Computed values

formula  space group  case  functional  EA [eV]  measured
MgZn3S4  I-42m  (110) surface, ending in Zn2S2 over MgZnS2, from the bulk band edges  r2SCAN  3.65  -
Zr3SnO8  I-42m  (0 0 1)-oriented surface, top layer 2 O, then ZrSn, from the bulk band edges  r2SCAN  3.37  -
Ag2FeSnS4  I-42m  (1 1 0)-oriented surface, top layer FeSnS2, then Ag2S2, from the bulk band edges  HSE06  5.43  -
Ca2InNbO6  P21/c  (001) surface, ending in Ca2O2 over 2 O, from the bulk band edges  HSE06  0.78  -
SnS  Cmcm  (001) surface, ending in SnS over SnS, from the bulk band edges  r2SCAN+rVV10  4.14  SnS (Pnma): electron affinity 3.65 eV (single crystal, 300 K, XPS and IPES)
Hg2SnSiP4  I-4  (0 0 1)-oriented surface, top layer a half-occupied layer of P, then HgSn, from the bulk band edges  r2SCAN  4.45  -
RbReO4  I41/a  (101) surface, ending in O over O, Re and O, from the bulk band edges  HSE06  4.01  -
ordered SiTe0.5Se1.5  Cm  (4 0 -1)-oriented surface, top layer Se, then Te, from the bulk band edges  r2SCAN+rVV10  4.05  -
Rb2GeB4O9  P21  (1 0 0)-oriented surface, top layer O, then O, from the bulk band edges  HSE06  0.78  -
KAl2Br7  P21/c  (0 1 0)-oriented surface, top layer 2 Br, then KBr2, from the bulk band edges  r2SCAN+rVV10  2.57  -
La2O2(SO4) (lanthanum oxysulfate)  C2/c  (2 0 -1)-oriented surface, top layer 2 O, then O, from the bulk band edges  HSE06  0.45  -
TiVO4  C2/m  (0 0 1)-oriented surface, top layer O, then VO, from the bulk band edges  r2SCAN+U  5.80  -
ordered AlSb0.75As0.25  P-43m  (2 1 0)-oriented surface, top layer a half-occupied layer of Al, then Al and SbAs, from the bulk band edges  HSE06  3.65  -
ZnRhF5  C2/c  (11-1) surface, ending in half a plane of Rh over F, from the bulk band edges  HSE06  5.21  -
InPSe2S2  C2  (1 0 0)-oriented surface, top layer S, then Se, from the bulk band edges  HSE06  3.91  -
Ba3P4O13 (barium tetraphosphate)  P-1  (2 -1 0)-oriented surface, top layer O, then O (out of 3 O), 2 O (out of 3 O) and 3 O, from the bulk band edges  r2SCAN  1.98  -
AsPO4  Pnma  (1 0 0)-oriented surface, top layer O (out of PO), then P (out of PO) and 2 O, from the bulk band edges  HSE06  3.87  -
ScIn(PO4)2  I-4m2  (3 1 0)-oriented surface, top layer O (out of InPO2), then O, O, ScP and O, from the bulk band edges  r2SCAN  3.70  -
MgMnGa2O6  R3  (10-17)-oriented surface, top layer O, then Mg (out of MgGa), O and Mn, from the bulk band edges  HSE06  3.99  -
FeAuF6  R-3  (11-20)-oriented surface, top layer F, then F and F, from the bulk band edges  r2SCAN+U  7.66  -
CuGeF6  P-1  (0 1 0)-oriented surface, top layer F, then 2 F, from the bulk band edges  r2SCAN  7.41  -
Ca9Sn3O2  P-3m1  (0001)-oriented surface, top layer Ca3Sn, then O, Ca3Sn and O, from the bulk band edges  r2SCAN  3.36  -
GdB3O6  C2/c  (11-1) surface, ending in B (out of BO) over half a plane of O, B, O (out of BO) and O, from the bulk band edges  HSE06  0.80  -
Ba3Si2As4  C2/c  (010) surface, ending in Ba over Ba and 2 As, from the bulk band edges  r2SCAN+rVV10  2.37  -